- molybdenum (Im-3m), ordered alloy with Li on 1 of 16 Mo sites, charge-neutral Mo15Li cell with Pm-3m symmetry, uniaxial tensile loading along [100], all other stress components relaxed to zero: r2SCAN energy relative to the unstrained structure at 1% tensile strain 1.7 meV/atom, energy relative to the unstrained structure at 2.5% tensile strain 10.1 meV/atom, energy relative to the unstrained structure at 5% tensile strain 38.1 meV/atom, energy relative to the unstrained structure at 7.5% tensile strain 79.7 meV/atom, energy relative to the unstrained structure at 10% tensile strain 131.7 meV/atom, energy relative to the unstrained structure at 12.5% tensile strain 190.4 meV/atom
- Ni2Al3 (P-3m1), D513 structure, in shear on (10-11) along [-12-10], other stresses relaxed: r2SCAN (remark: the indices depend on the axes' setting, which may be turned 180° about c from the usual one) E_strain at shear strain γ = 21% 158.7 meV/atom, E_strain at shear strain γ = 24.5% 207.0 meV/atom, E_strain at shear strain γ = 28% 256.3 meV/atom, E_strain at shear strain γ = 29.8% 280.5 meV/atom, E_strain at shear strain γ = 31.5% 303.3 meV/atom
- hexagonal zinc(II) oxide (P63mc), hexagonal wurtzite, tensile loading parallel to [10-11], cell otherwise free to deform: r2SCAN energy relative to the unstrained structure at 1% tensile strain 0.4 meV/atom, energy relative to the unstrained structure at 2.5% tensile strain 2.6 meV/atom, energy relative to the unstrained structure at 5% tensile strain 10.5 meV/atom, energy relative to the unstrained structure at 7.5% tensile strain 23.7 meV/atom, energy relative to the unstrained structure at 10% tensile strain 42.3 meV/atom, energy relative to the unstrained structure at 12.5% tensile strain 66.4 meV/atom
- CuZn (Pm-3m), in shear on (112) along [-1-11], other stresses relaxed: r2SCAN E_strain at shear strain γ = 6.6% 1.8 meV/atom, E_strain at shear strain γ = 7% 2.0 meV/atom, E_strain at shear strain γ = 10.5% 3.0 meV/atom
- germanium (Fd-3m), ordered alloy with Sb on 1 of 16 Ge sites, charge-neutral Ge15Sb cell with R3m symmetry, under [111] uniaxial tensile stress, remaining stresses zero: r2SCAN energy relative to the unstrained structure at 1% tensile strain 0.3 meV/atom, energy relative to the unstrained structure at 2.5% tensile strain 3.3 meV/atom, energy relative to the unstrained structure at 5% tensile strain 15.9 meV/atom, energy relative to the unstrained structure at 7.5% tensile strain 36.9 meV/atom, energy relative to the unstrained structure at 10% tensile strain 65.4 meV/atom, energy relative to the unstrained structure at 12.5% tensile strain 100.1 meV/atom
- cubic tantalum monocarbide (Fm-3m), under uniaxial tension along [111], all other stress components relaxed: r2SCAN energy relative to the unstrained structure at 1% tensile strain 1.7 meV/atom, energy relative to the unstrained structure at 2.5% tensile strain 10.3 meV/atom, energy relative to the unstrained structure at 5% tensile strain 40.4 meV/atom, energy relative to the unstrained structure at 7.5% tensile strain 88.7 meV/atom, energy relative to the unstrained structure at 10% tensile strain 153.1 meV/atom
- hexagonal niobium disilicide (P6222), C40 crystal, stretched in the [0001] direction, cell otherwise free to relax: r2SCAN energy relative to the unstrained structure at 15% tensile strain 281.9 meV/atom
- cubic magnesium aluminum oxide (Fd-3m), spinel structure, shear on (111) along [1-10], other stresses relaxed: r2SCAN (remark: past the first instability in r2SCAN) E_strain at shear strain γ = 28% 140.1 meV/atom, E_strain at shear strain γ = 31.5% 170.6 meV/atom, E_strain at shear strain γ = 35% 204.3 meV/atom, E_strain at shear strain γ = 38.5% 240.0 meV/atom, E_strain at shear strain γ = 42% 276.2 meV/atom, E_strain at shear strain γ = 43.8% 294.0 meV/atom
- hexagonal silicon carbide (P63mc), 6H, uniaxial tensile stress along [0001]: r2SCAN energy relative to the unstrained structure at 15% tensile strain 300.6 meV/atom, energy relative to the unstrained structure at 15.7% tensile strain 321.0 meV/atom, energy relative to the unstrained structure at 16.2% tensile strain 339.0 meV/atom, energy relative to the unstrained structure at 16.9% tensile strain 358.1 meV/atom, energy relative to the unstrained structure at 17.5% tensile strain 376.5 meV/atom
- copper (Fm-3m), ordered alloy with Y on 1 of 16 Cu sites, neutral Cu15Y cell of space group Im-3m, uniaxial tension along [110], other stress components relaxed: r2SCAN energy relative to the unstrained structure at 1% tensile strain 0.4 meV/atom, energy relative to the unstrained structure at 2.5% tensile strain 2.1 meV/atom, energy relative to the unstrained structure at 3.8% tensile strain 4.3 meV/atom, energy relative to the unstrained structure at 4.4% tensile strain 5.5 meV/atom, energy relative to the unstrained structure at 5% tensile strain 6.8 meV/atom, energy relative to the unstrained structure at 5.8% tensile strain 8.4 meV/atom
- cubic gallium antimonide (F-43m), pure shear stress on the (001) plane in the [110] direction: r2SCAN E_strain at shear strain γ = 21% 153.7 meV/atom, E_strain at shear strain γ = 24.5% 201.2 meV/atom, E_strain at shear strain γ = 28% 251.1 meV/atom, E_strain at shear strain γ = 31.5% 301.8 meV/atom, E_strain at shear strain γ = 35% 350.4 meV/atom
- hexagonal titanium disilicide (P6222), C40-type, sheared along [-12-10] on the (0001) plane, remaining stresses relaxed to zero: r2SCAN E_strain at shear strain γ = 1.4% 0.9 meV/atom, E_strain at shear strain γ = 3.5% 5.4 meV/atom, E_strain at shear strain γ = 7% 21.2 meV/atom, E_strain at shear strain γ = 10.5% 46.5 meV/atom, E_strain at shear strain γ = 14% 79.1 meV/atom, E_strain at shear strain γ = 17.5% 117.2 meV/atom